Calculated properties

orthorhombic InNb$_{5}$ [No. 65]; r²SCAN; formation energy -0.05 eV per atom
hexagonal AlPtO$_{2}$ [No. 194]; r²SCAN; states at the Fermi level 0.12 per eV per atom
orthorhombic VMgO$_{3}$ [No. 63]; r2SCAN+U; magnetic moment 0.00 μB per atom
triclinic C$_{14}$H$_{28}$N$_{2}$O$_{6}$ [No. 2]; r2SCAN with spin–orbit coupling; valence spin splitting 0.00 meV; valence spin splitting coefficient α 0.00 eV Å; conduction spin splitting 0.00 meV; conduction spin splitting coefficient α 0.00 eV Å